{"compound": "NiCoFe₃Mn", "space_group": "P4mm, #99", "method": "MACE-MPA-0 (machine-learned potential)", "volume per atom [Å3/atom]": 11.3}
{"compound": "γ′-AlPt₃", "method": "MEAM (force field)", "volume per atom [Å3/atom]": 14.5}
{"compound": "Zn₃S₂Se", "space_group": "P3m1, #156", "method": "DFT-r2SCAN", "volume per atom [Å3/atom]": 20.6}
{"compound": "Ti₂Si", "space_group": "I4/mcm, #140", "method": "mBEEF", "volume per atom [Å3/atom]": 15.3}
{"compound": "Tl₂PdCl₆", "space_group": "Fm3̄m, #225", "method": "DFT-PBEsol", "volume per atom [Å3/atom]": 24.8}
{"compound": "CoIr₃", "space_group": "I4/mmm, #139", "method": "DFT-r2SCAN", "volume per atom [Å3/atom]": 13.6}
{"compound": "Sr4Zn2Sb3P", "space_group": "Cm", "method": "DFT-r2SCAN", "volume per atom [Å3/atom]": 30.3}
{"compound": "InZr₃C", "space_group": "C2/m, #12", "method": "DFT (LDA)", "volume per atom [Å3/atom]": 18.2}
{"compound": "Ti3Mo2", "space_group": "R-3m", "method": "r2SCAN+SOC", "volume per atom [Å3/atom]": 16.2}
{"compound": "MgPtPdGe", "space_group": "F-43m", "method": "DFT-r2SCAN", "volume per atom [Å3/atom]": 15.3}
{"compound": "Pb₃SnCo₈Mn₄", "space_group": "Pm3̄m, #221", "method": "DFT-PBEsol", "volume per atom [Å3/atom]": 13.4}
{"compound": "Si₂GeSn", "space_group": "P2/m, #10", "method": "PET-MAD-S 1.6 (machine-learned potential)", "volume per atom [Å3/atom]": 24.2}